Computed values

rev-vdW-DF2//r2SCAN+rVV10 gives SF6 adsorbed on the clean m-ZrO2(-111) surface (0.75 intact molecules per nm²) (remark: not checked against measurements) an E_ad (negative values indicate attraction to the surface) of -0.28 eV.

ωB97M-V//ωB97X-D3(BJ) predicts that the gas-phase dissociative electron attachment e⁻ + Al(OiPr)2 → Al(OiPr) + OiPr⁻ (remark: not checked against measurements) has a thermochemical onset at 0 K of 0.85 eV.

r2SCAN+rVV10//rev-vdW-DF2 gives dissociation of adsorbed Rh(cyclo[C(CHCH3)CHCHCHCH]) into Rh* and cyclo[C(CHCH3)CHCHCHCH]* on Rh(211) (remark: this method puts whole depositions too far uphill; the slab's lower magnetic state isn't used) a reaction energy for separately adsorbed reactants and products of 0.11 eV.

r2SCAN+rVV10//rev-vdW-DF2 predicts that the decomposition of surface-bound Al(CH3)2Cl to surface-bound Al(CH3)2 and chlorine adatom on Mo(321) (remark: this method puts whole depositions too far uphill) has a reaction energy for separately adsorbed reactants and products of -0.69 eV.